Computed values

CH₃-functionalized a-SiO₂ with 4.1 Si-CH₃ sites per nm², surface O atom (bonded to 2 Si; 2.9 Å below the adsorbate-free surface's top heavy atom) beside reacted acetylacetone (enol) (turned into C6H11O2 (with CH3 from the slab, on Si)), coverage 0.69 per nm²; r2SCAN+rVV10 (remark: one small patch, and a learned potential made the glass; other products may be lower); bond length d(O-Si) 1.61 Å
diamond-cubic Ge in Fd-3m, substitutional Li atom, charge -1, 2 unpaired electrons; HSE06 (partly with r2SCAN force constants) + T-matrix (remark: not checked against measurements; leaves out scattering by the defect's spin or reorientation; rough, as its electronic state depends on the k-points; rough, as an atom is too loosely held to be harmonic); phonon frequency at the scattering resonance 1.2 THz
clean W(110), reaction Hf(NMe2)4 → Hf(NMe2)3* + NMe2* (Hf(NMe2)4 = tetrakis(dimethylamido)hafnium) at a full inhibitor layer of iodoethane (bound by EtI → C2H4* + I* + ½ H2; 2.7 per nm²), less one molecule per cell,, 1.48 nm² cell; rev-vdW-DF2//r2SCAN+rVV10 (remark: not checked against measurements; from a constrained structure, not a true saddle; the inhibitors move aside, over an unknown barrier; the reference layer relaxed to a lower form); ΔE‡ relative to the separated reactants 0.11 eV; activation barrier relative to the adsorbed state 0.97 eV; ΔETS, inhibited minus uninhibited surface, each at its best site 3.12 eV
perovskite SrTiO₃:Zr (4 Zr_Ti per 8 f.u.), one quasi-random cell, stress-free, space group Cc, pseudocubic axes a ≤ b ≤ c, single domain at 0 K and fixed strain; GGA-PBEsol (remark: the same calculation in r2SCAN+rVV10 missed its lab check; seems to include a switch that may be irreversible; the cell is polar, so this may be a frozen ferroelectric's response; omits the quantum motion that keeps real SrTiO3 non-polar); large-signal permittivity along a over ±1 MV/cm 175; polarization change ΔP along a under 1 MV/cm applied in the dielectrically stiffer sense 5.48 μC/cm²; energy storage density (ESD) at 1 MV/cm in the stiffer of the ±a directions 2.62 J/cm³; a-axis polarisation induced by a field of 1 MV/cm in the more polarisable sense 25.34 μC/cm²; energy storage density (ESD) at 1 MV/cm in the softer of the ±a directions 8.27 J/cm³